Calculated properties

According to r²SCAN ΔSCF on r²SCAN+rVV10 geometries, a surface Co atom (bonded to 9 Co, and to C and O of the adsorbate; 0.1 Å above the adsorbate-free surface's top heavy atom) beside intact adsorbed acetone on pristine Co(0001) (coverage = 1.19/nm2) (remark: about the mean of a spin-split line) has a Co 2p3/2 core-level shift with respect to the substrate line of -0.01 eV, a Co 2p3/2 CLS in the initial-state approximation, relative to the substrate peak of -0.18 eV and a Co 2p3/2 XPS shift due to final-state effects, measured from the substrate's own peak of 0.17 eV.